Simulation summary

crystal & symmetry & system & method & remark & result \\
\hline
Au2AgZn & P4mm & - & HISS & - & electronic density of states near the Fermi level (within about 0.2 eV) 0.213 states/eV per atom; Fermi velocity averaged over the Fermi surface 14.47 10⁵ m/s \\
ScGd3O & Pm-3m & - & MACE-MPA-0 (machine-learned potential) & not the ground state & cell volume per atom 23.8 Å3/atom \\
Au5Zn & P2/m & - & PET-MAD-S 1.6 (machine-learned potential) & - & cell volume per atom 17.2 Å3/atom \\
WTl6O12 & R-3 & keeping the Sc6WO12 lattice & PBEsol & doubtful & relative permittivity ε_r (electronic contribution, averaged over directions) 6.722; long-wavelength index of refraction (isotropic average) 2.593 \\
In2Ga5As4Sb3 & R3m & - & SevenNet-l3i5 (machine-learned potential) & without LO-TO splitting & maximum zone-center phonon frequency (no LO-TO splitting) 220 cm^-1 \\
Sn2Cu2Pt & P-6m2 & - & PBEsol & - & electronic density of states near the Fermi level (within about 0.2 eV) 0.291 states/eV per atom; shear modulus (VRH average) 29.68 GPa; Young's modulus E in the Hill approximation 82.22 GPa; stiffness matrix element C11 163.6 GPa; stiffness matrix element C12 129.0 GPa; stiffness matrix element C13 65.58 GPa \\
Ti2NbAl2 & Amm2 & - & r2SCAN & - & electronic density of states near the Fermi level (within about 0.2 eV) 0.802 states/eV per atom; isotropically averaged Drude plasma energy 3.108 eV; directionally averaged resistivity–mean free path product 15.19 10⁻¹⁶ Ω m² \\
AgK2OBr & P4/mmm & keeping the K2NaOBr lattice & AM05 & - & calculated minimum vertical band gap 1.233 eV \\